Rh$_{5}$Si$_{2}$B (space group Pbam, No. 55) was studied in r²SCAN, where its colour CIELAB (L*) equals 78, its colour CIELAB (a*) equals 2, its colour CIELAB (b*) equals 5 and its colour CIELAB (C*) equals 6.